DFT results

Calculations on the reaction Ti(NH2)Cl3* → Ti(NH)Cl3* + H* on N/Ti-terminated TiN(100) with RPBE//rev-vdW-DF2 yield a forward barrier E_a,fwd, referenced to the adsorbed reactant of 1.47 eV.
With RPBE//rev-vdW-DF2, we obtain for the reaction cyclo[C(CH2CH3)(SiI3)CHCHCHCH]* → (EtCp)* + SiI3* on Ni/Si-terminated NiSi(111) (remark: the saddle is mainly another motion than the bond's breaking; further bonds break past the saddle) a forward barrier E_a,fwd, referenced to the adsorbed reactant of 0.94 eV and an energy of the activated complex relative to the reactant in the gas phase of 0.82 eV.